Nb3TeI3Cl4 [P3m1] / r2SCAN+rVV10 / crystallographic density Dx 4.96 g/cc / formation energy with respect to competing phases 84 meV atom⁻¹ / cohesive energy 4.04 eV atom⁻¹